LDA predicts that C5 Ge1 Pb1 Si5 (Cm) has an atomic volume of 12.5 Å^3/atom.
PW91 gives the (100) face of Au2 La1 Si2 (I4/mmm) (8.8 Å slab) (remark: doubtful: it includes the strain energy of another functional's geometry) a surface energy per unit area of 1.06 J/m².
When bulk PbTe (rocksalt, Fm-3m) is measured, the smallest direct gap is 0.32 eV (300 K). LDA predicts that the (001) face of rock salt PbTe (13.1 Å slab) has a theoretical lowest direct band-gap energy E_dir of 1.037 eV.
In experiments on Se (P3121), the bulk modulus is 9.1 GPa (hexagonal, 298 K). PET-OMat-S+D3(BJ) (machine-learned potential) predicts that Se (P3121) has a compression modulus of 25 GPa.
In the lab, bulk Al1 N1 (wurtzite, P63mc) shows a band gap of 6.2 eV (300 K, direct). HSE06@PBE gives the (11-20) face of Al1 N1 (4.7 Å slab) a theoretical lowest direct band-gap energy E_dir of 3.286 eV.
r²SCAN gives Sn substituting for In (site 2 of 3) in In6As5N (P31m) (1 in 18) a lattice constant a of 7.252 Å, a cell length c of 6.841 Å, a d_avg (doped site to nearest atom) of 2.167 Å and a volumetric strain based on volume per atom of 0.409 %.
GGA-PBE predicts that a neutral vacancy on the Pt sublattice in post-perovskite CaPtO3 (30-atom supercell, referenced to the pure elements) has a formation energy of 3.74 eV.
GGA-PBE gives the (100) surface of WMoSi4 (C2/m) (3.9 Å film) a surface energy per unit area of 2.34 J/m².
GGA-PBEsol predicts that a neutral vacancy on the O sublattice (next to 4 Ga) in alpha-Ga4GeO8 (C2/m) (supercell of 26 atoms) has a mean outward NN displacement Δr around the defect of -0.066 Å and a maximum host-atom displacement of 0.455 Å.
GGA-PBE predicts that a C substitutional on N in N1 Ti1 (1/16 substitution) (remark: doubtful: it includes the strain energy of another functional's geometry) has a substitution energy of 1.59 eV.
GGA-PBEsol gives a neutral vacancy on the Co sublattice in ordered Ta0.5Nb0.5Co2 (F-43m) (supercell of 24 atoms) a mean outward NN displacement Δr around the defect of -0.060 Å and a maximum host-atom displacement of 0.065 Å.
GGA-PBE gives the (110) face of Ag1 Mn2 Ni1 (P4/mmm) (4.1 Å slab) a surface energy per unit area of 1.33 J/m².